{"compound": "orthorhombic Hf-Ta-Mn compound HfTaMn2", "space_group": "No. 65", "method": "PBEsol+DMFT", "largest lasting moment of a d shell in the paramagnet [μB]": 0.278, "largest instantaneous moment of a d shell [μB]": 1.829, "mass enhancement of the quasiparticles": 1.332}
{"compound": "orthorhombic VNiSi (vanadium nickel silicide)", "space_group": "No. 62", "method": "PBEsol+DMFT", "largest lasting moment of a d shell in the paramagnet [μB]": 0.348, "largest instantaneous moment of a d shell [μB]": 1.924, "mass enhancement of the quasiparticles": 1.359}
{"compound": "tetragonal Sr2FeIr4Ge3 (strontium iron iridium germanide)", "space_group": "No. 115", "system": "+1.5% strain along [110], no Poisson relaxation", "method": "PBEsol+DMFT", "largest lasting moment of a d shell in the paramagnet [μB]": 2.517, "largest instantaneous moment of a d shell [μB]": 2.747}
{"compound": "fct FePt", "system": "sheared by +3% between the [110] and [001] axes", "method": "PBEsol+DMFT", "largest lasting moment of a d shell in the paramagnet [μB]": 2.663, "largest instantaneous moment of a d shell [μB]": 2.867}
{"compound": "MoPt2Se3Te3", "space_group": "P3m1", "method": "PBEsol+DMFT", "largest lasting moment of a d shell in the paramagnet [μB]": 0.449, "largest instantaneous moment of a d shell [μB]": 1.939, "mass enhancement of the quasiparticles": 1.212}
{"compound": "tetragonal V3As2 (vanadium arsenide)", "space_group": "No. 83", "system": "under biaxial strain of -3% in the (110) plane", "method": "PBEsol+DMFT", "largest lasting moment of a d shell in the paramagnet [μB]": 1.115, "largest instantaneous moment of a d shell [μB]": 2.152, "mass enhancement of the quasiparticles": 1.630}
{"compound": "Ru3Pd3Al5Sn", "space_group": "Cmm2", "method": "PBEsol+DMFT", "largest lasting moment of a d shell in the paramagnet [μB]": 0.010, "largest instantaneous moment of a d shell [μB]": 1.370, "mass enhancement of the quasiparticles": 1.050}
{"compound": "MnP-type PdSi", "method": "PBEsol+DMFT", "largest lasting moment of a d shell in the paramagnet [μB]": 0.000, "largest instantaneous moment of a d shell [μB]": 0.780, "mass enhancement of the quasiparticles": 1.013}
{"compound": "monoclinic Cu2As2SeS", "space_group": "No. 7", "method": "PBEsol+DMFT", "largest lasting moment of a d shell in the paramagnet [μB]": 0.006, "largest instantaneous moment of a d shell [μB]": 0.485, "mass enhancement of the quasiparticles": 1.006}
{"compound": "monoclinic In4CuO7 (indium copper oxide)", "space_group": "No. 12", "method": "PBEsol+DMFT", "largest lasting moment of a d shell in the paramagnet [μB]": 0.255, "largest instantaneous moment of a d shell [μB]": 0.835, "mass enhancement of the quasiparticles": 1.946}
{"compound": "monoclinic CoTi2S4 (cobalt titanium sulfide)", "space_group": "No. 12", "system": "under 4 GPa", "method": "PBEsol+DMFT", "largest lasting moment of a d shell in the paramagnet [μB]": 0.711, "largest instantaneous moment of a d shell [μB]": 1.531, "mass enhancement of the quasiparticles": 1.901}
{"compound": "cubic MgV2S4 (magnesium vanadium sulfide)", "space_group": "No. 227", "method": "PBEsol+DMFT", "largest lasting moment of a d shell in the paramagnet [μB]": 2.025, "largest instantaneous moment of a d shell [μB]": 2.348}
{"compound": "2H-CuAlO2", "space_group": "No. 194", "method": "PBEsol+DMFT", "largest lasting moment of a d shell in the paramagnet [μB]": 0.000, "largest instantaneous moment of a d shell [μB]": 0.363}
{"compound": "orthorhombic RuCo2NiRhAl5", "space_group": "No. 38", "method": "PBEsol+DMFT", "largest lasting moment of a d shell in the paramagnet [μB]": 0.199, "largest instantaneous moment of a d shell [μB]": 1.351, "mass enhancement of the quasiparticles": 1.310}
{"compound": "MnRePt6Ni", "space_group": "Fmm2", "method": "PBEsol+DMFT", "largest lasting moment of a d shell in the paramagnet [μB]": 2.656, "largest instantaneous moment of a d shell [μB]": 3.112}
{"compound": "Ti2Mn2Co2AlGe", "space_group": "P-4m2", "system": "on the lattice of Ti2Mn2Ir2AlGe", "method": "PBEsol+DMFT", "largest lasting moment of a d shell in the paramagnet [μB]": 0.933, "largest instantaneous moment of a d shell [μB]": 2.050, "mass enhancement of the quasiparticles": 1.687}
{"compound": "hexagonal Co-Mo compound Co3Mo", "space_group": "No. 194", "system": "lattice parameters set to Co3Ni values", "method": "PBEsol+DMFT", "largest lasting moment of a d shell in the paramagnet [μB]": 0.188, "largest instantaneous moment of a d shell [μB]": 1.744, "mass enhancement of the quasiparticles": 1.445}
{"compound": "trigonal CrTi2SiC4", "space_group": "No. 156", "method": "PBEsol+DMFT", "largest lasting moment of a d shell in the paramagnet [μB]": 1.605, "largest instantaneous moment of a d shell [μB]": 2.344}
{"compound": "tetragonal Co-Pt-Ni compound Co3PtNi2", "space_group": "No. 141", "system": "under biaxial strain of -1.2% in the (001) plane", "method": "PBEsol+DMFT", "largest lasting moment of a d shell in the paramagnet [μB]": 1.033, "largest instantaneous moment of a d shell [μB]": 1.691, "mass enhancement of the quasiparticles": 2.458}
{"compound": "tetragonal Fe-Al compound Fe3Al5", "space_group": "No. 123", "method": "PBEsol+DMFT", "largest lasting moment of a d shell in the paramagnet [μB]": 0.274, "largest instantaneous moment of a d shell [μB]": 1.632, "mass enhancement of the quasiparticles": 1.403}
{"compound": "orthorhombic La-Lu-Co-Sn compound La3LuCo4Sn2", "space_group": "No. 38", "system": "under 3 GPa", "method": "PBEsol+DMFT", "largest lasting moment of a d shell in the paramagnet [μB]": 0.400, "largest instantaneous moment of a d shell [μB]": 1.464, "mass enhancement of the quasiparticles": 1.573}
{"compound": "tetragonal Ta-Cr-Ir compound TaCrIr6", "space_group": "No. 123", "method": "PBEsol+DMFT", "largest lasting moment of a d shell in the paramagnet [μB]": 1.292, "largest instantaneous moment of a d shell [μB]": 2.383, "mass enhancement of the quasiparticles": 1.757}
{"compound": "rhombohedral HfTi2Cr2N5 (hafnium titanium chromium nitride)", "space_group": "No. 160", "system": "under biaxial strain of +1.6% in the (0001) plane", "method": "PBEsol+DMFT", "largest lasting moment of a d shell in the paramagnet [μB]": 2.662, "largest instantaneous moment of a d shell [μB]": 2.945}
{"compound": "rhombohedral Co-Ni-Cu compound Co3Ni2Cu2", "space_group": "No. 160", "system": "under 9 GPa", "method": "PBEsol+DMFT", "largest lasting moment of a d shell in the paramagnet [μB]": 0.880, "largest instantaneous moment of a d shell [μB]": 1.613, "mass enhancement of the quasiparticles": 2.148}
{"compound": "tetragonal BiFeO3", "system": "+1.2% [110] uniaxial strain", "method": "PBEsol+DMFT", "largest lasting moment of a d shell in the paramagnet [μB]": 4.665, "largest instantaneous moment of a d shell [μB]": 4.696}
{"compound": "tetragonal W-Co-Pt compound W2CoPt9", "space_group": "No. 123", "method": "PBEsol+DMFT", "largest lasting moment of a d shell in the paramagnet [μB]": 1.842, "largest instantaneous moment of a d shell [μB]": 1.948}
{"compound": "monoclinic Ni2Se3S", "space_group": "No. 12", "system": "C2/m chemical order, 42% hetero-pairs", "method": "PBEsol+DMFT", "largest lasting moment of a d shell in the paramagnet [μB]": 0.095, "largest instantaneous moment of a d shell [μB]": 1.094, "mass enhancement of the quasiparticles": 1.153}
{"compound": "orthorhombic YCo2Si2 (yttrium cobalt silicide)", "space_group": "No. 69", "system": "lattice parameters set to UCo2Si2 values", "method": "PBEsol+DMFT", "largest lasting moment of a d shell in the paramagnet [μB]": 0.149, "largest instantaneous moment of a d shell [μB]": 1.364, "mass enhancement of the quasiparticles": 1.245}
{"compound": "trigonal MnBi2O6 (manganese bismuth oxide)", "space_group": "No. 162", "method": "PBEsol+DMFT", "remark": "not the ground state", "largest lasting moment of a d shell in the paramagnet [μB]": 3.105, "largest instantaneous moment of a d shell [μB]": 3.331}
{"compound": "tetragonal FePbGe (iron lead germanide)", "space_group": "No. 132", "method": "PBEsol+DMFT", "largest lasting moment of a d shell in the paramagnet [μB]": 1.880, "largest instantaneous moment of a d shell [μB]": 2.369}
{"compound": "orthorhombic K2CuC2O6", "space_group": "No. 43", "system": "under 3 GPa", "method": "PBEsol+DMFT", "largest lasting moment of a d shell in the paramagnet [μB]": 0.830, "largest instantaneous moment of a d shell [μB]": 0.925}
{"compound": "TiV4Mo", "space_group": "F-43m", "method": "PBEsol+DMFT", "largest lasting moment of a d shell in the paramagnet [μB]": 0.210, "largest instantaneous moment of a d shell [μB]": 1.887, "mass enhancement of the quasiparticles": 1.210}